First-principles data

formula	system	functional	remark	reaction energy from separated reactants to separated products [eV]	reaction energy ΔE at the best site sampled, with reactants and products at infinite separation [eV]	reaction energy from isolated reactants to adsorbed products (before desorption) [eV]	gaseous product desorption energy [eV]
dried amorphous SiO2, with strained, exposed Si and 1.4 free OH per nm²	reaction O-H* + SiH3(NiPr2) → O-SiH3* + HNiPr2 (first ligand exchange), 1.45 nm² cell	RPBE//r2SCAN+rVV10	not checked against measurements; one patch of a glass that a learned potential made	-0.68	-0.63	-0.02	-0.66